Calculated properties

Formula  Symmetry  Theory  Mean atomic volume [Å^3/atom]
NaOsO3  R-3  DFT-r2SCAN  12.5